Calculated properties

At the HSEsol level, ScHfBi in P4/nmm shows a density of states within about 0.2 eV of the Fermi level of 0.582 states/eV per atom.

According to PBEsol, Ru₃Ni₂Al₅ in P2/m ((001) biaxial strain, ε = +0.75%) has a density of states within about 0.2 eV of the Fermi level of 0.245 states/eV per atom, an energy relative to the unstrained cell of 1.517 meV/atom and a mean in-plane stress, positive in tension of 2.677 GPa.

According to HSE06, Rb₂CuPo₂ in Ibam has a density of states within about 0.2 eV of the Fermi level of 0.637 states/eV per atom.

According to rMS-RPBEl, Cr₂W₅ in C2/m has a density of states within about 0.2 eV of the Fermi level of 0.499 states/eV per atom.